Simulation summary

PBEsol on rescaled r2SCAN geometries run on hexagonal Re (space group P6_3/mmc), isolated 0.67 nm thick (0001) slab, 3 atomic layers, 300 K, current along [11-20] (remark: not checked against measurements) finished: G_ball/W = 15.9 G₀/nm, Sharvin conductance per unit cross section G_Sh/A = 1.85 ×10¹⁵ S/m², bulk-normalized ballistic conductance per area = 1.60, fraction of bulk conductivity at the same constant scattering time = 1.64
PBEsol run on cubic Ni (space group Fm-3m), isolated 2.94 nm thick (100) slab, 17 atomic layers, 300 K, current along [001] (remark: not checked against measurements) finished: ballistic electrical conductance per unit width with a rigid -0.2 eV shift of the Fermi level = 59.2 G₀/nm, ballistic electrical conductance per unit width with a rigid -0.1 eV shift of the Fermi level = 61.0 G₀/nm, ballistic electrical conductance per unit width with a rigid +0.1 eV shift of the Fermi level = 62.2 G₀/nm, ballistic electrical conductance per unit width with a rigid +0.2 eV shift of the Fermi level = 52.9 G₀/nm
PBEsol on rescaled r2SCAN geometries run on cubic ScAl (space group Pm-3m), isolated 1.86 nm thick (100) slab, 11 atomic layers, both faces Al-terminated, 300 K, current along [010] (remark: not checked against measurements) finished: ballistic electrical conductance per unit width with a rigid -0.2 eV shift of the Fermi level = 10.1 G₀/nm, ballistic electrical conductance per unit width with a rigid -0.1 eV shift of the Fermi level = 9.71 G₀/nm, ballistic electrical conductance per unit width with a rigid +0.1 eV shift of the Fermi level = 7.82 G₀/nm, ballistic electrical conductance per unit width with a rigid +0.2 eV shift of the Fermi level = 8.34 G₀/nm
PBEsol + non-self-consistent spin-orbit coupling on rescaled r2SCAN geometries run on cubic AuAl2 (space group Fm-3m), isolated 0.85 nm thick (110) slab, 4 atomic layers, 300 K, current along [001] (remark: not checked against measurements) finished: G_ball/W = 6.69 G₀/nm, Sharvin conductance per unit cross section G_Sh/A = 0.611 ×10¹⁵ S/m², bulk-normalized ballistic conductance per area = 0.924, fraction of bulk conductivity at the same constant scattering time = 0.543
RPBE on rescaled r2SCAN geometries run on cubic HfN (space group Fm-3m), isolated 0.45 nm thick (100) slab, 2 atomic layers, 300 K, current along [001] (remark: not checked against measurements) finished: ballistic electrical conductance per unit width with a rigid -0.2 eV shift of the Fermi level = 6.60 G₀/nm, ballistic electrical conductance per unit width with a rigid -0.1 eV shift of the Fermi level = 7.03 G₀/nm, ballistic electrical conductance per unit width with a rigid +0.1 eV shift of the Fermi level = 6.93 G₀/nm, ballistic electrical conductance per unit width with a rigid +0.2 eV shift of the Fermi level = 6.99 G₀/nm
r²SCAN run on cubic CoSi (space group P2_13), isolated 0.76 nm thick (111) slab, 12 atomic layers, unlike faces with the top one Co-terminated and cut 0.71 Å above the next Si layer, with 3 N atoms/nm² adsorbed in an ordered layer on the top face, 300 K, current along [10-1] (remark: not checked against measurements; magnetic here, unlike the bulk, perhaps spuriously; functionals differ widely on its moments) finished: ballistic electrical conductance per unit width with a rigid -0.2 eV shift of the Fermi level = 1.83 G₀/nm, ballistic electrical conductance per unit width with a rigid -0.1 eV shift of the Fermi level = 1.18 G₀/nm, ballistic electrical conductance per unit width with a rigid +0.1 eV shift of the Fermi level = 1.47 G₀/nm, ballistic electrical conductance per unit width with a rigid +0.2 eV shift of the Fermi level = 1.25 G₀/nm